Q: What does r2SCAN give for Pt7Mg [Fm-3m]?
A: The electronic DOS in a window of about ±0.4 eV centered on the Fermi energy is 0.990 states/eV per atom.

Task: estimate the BEEF-vdW result for the (100) surface plane of RhPtLaGe2 [P4/nmm] (6.4 Å thick).
Answer: electronic DOS in a window of about ±0.2 eV centered on the Fermi energy 0.776 states/eV per atom